Calculated properties

formula	symmetry	case	theory	result
Sc2Fe	I4/mcm	-	LDA	DOS within ~0.2 eV of EF 0.981 states/eV per atom
tr3-calcium disilicide	-	+2.4% axial strain along [1-100] at fixed cross-section	LDA	DOS within ~0.2 eV of EF 0.250 states/eV per atom; average vF 4.163 10⁵ m/s
D022 titanium trialuminide	-	[001] axis strained uniaxially by -0.8%	LDA	DOS within ~0.2 eV of EF 0.423 states/eV per atom; average vF 4.660 10⁵ m/s; E_strained − E_unstrained 0.802 meV atom⁻¹; σ_uniaxial (tensile > 0) -1.883 GPa
TiWC	P3m1	-	LDA	DOS within ~0.2 eV of EF 0.365 states/eV per atom; average vF 2.190 10⁵ m/s